Simulation summary

mBJ run on BaPbZr2O6 (space group Cm) finished: mean electron effective mass = 0.81 electron masses
DFT-PBE run on zinc-blende CdS finished: mean electron effective mass = 0.12 electron masses [experiment: CdS (P63mc): electron mass = 0.2 m_e (0 K)]